Simulation summary

Q: What does DFT (LDA) give for a freestanding sheet of lead(II) selenide (PbSe) (+0.5% in-plane uniaxial strain perpendicular to the shortest lattice vector)?
A: The theoretical band gap is 1.08 eV.

Q: What does DFT (LDA) give for BaSrZr2O6 (space group P4/mmm, tetragonal)?
A: The theoretical band gap is 3.23 eV.

Q: What does DFT (r2SCAN) give for HfTa2C3 (space group P-3m1, trigonal) (-1.5% uniaxial strain parallel to [1-100])?
A: The theoretical band gap is 0.00 eV.

Task: estimate the GW (G0W0@PBE) result for In2AlP3 (space group P3m1, trigonal) (fixed In2AlAs3 cell).
Answer: theoretical band gap 1.06 eV